DFT results

bare (0001)-oriented cobalt surface, surface Co atom (bonded to 9 Co, and to N of the adsorbate; 0.4 Å above the adsorbate-free surface's top heavy atom) beside intact adsorbed SiMe3(NMe2), surface coverage 1.19 nm⁻² by r²SCAN ΔSCF on r²SCAN+rVV10 geometries (remark: its lab check passed, but had no case like this; its calibration, in a metal, may not carry over; about the mean of a spin-split line) → BE(Co 2p3/2) relative to the Fermi edge with single-line experimental calibration 778.26 eV
clean Si-Co-Si trilayer-terminated CoSi2(111), surface Co atom (bonded to 7 Si, and to C of the adsorbate; 0.4 Å below the adsorbate-free surface's top heavy atom) beside reacted acetic acid (split into C2H3O (on Co and Si) and OH (on Si)), surface coverage 0.91 nm⁻² by RPBE ΔSCF on r²SCAN+rVV10 geometries (remark: its lab check passed, but had no case like this; its calibration, in a metal, may not carry over; other products may be lower) → BE(Co 2p3/2) relative to the Fermi edge with single-line experimental calibration 778.97 eV